Calculated properties

Compound  Case  Method  Result
[Ru(C4H4NO2)(H2O)5]²⁺(aq)  octahedral, doublet, ligand bound by 1 amide N; ligand, in any protonation state: succinimidate  ωB97M-V/SMD//B3LYP-D4 with no outer waters  intrinsic atomic orbital (IAO) charge of the Ru atom 1.37 e; intrinsic atomic orbital charge on the succinimidate ligand -0.40 e; average intrinsic atomic orbital (IAO) charge per coordinated water molecule 0.21 e; IAO partial charge of the most positively charged hydrogen atom 0.456 e; atomic spin population of ruthenium 0.93
aqueous [RuO4(OH)]⁻  distorted trigonal bipyramidal, singlet  ωB97M-V/SMD//B3LYP-D4 with no outer waters  intrinsic atomic orbital (IAO) charge of the Ru atom 2.05 e; average IAO charge per oxo ligand -0.57 e; OH ligand charge (IAO) -0.76 e; IAO partial charge of the most positively charged hydrogen atom 0.352 e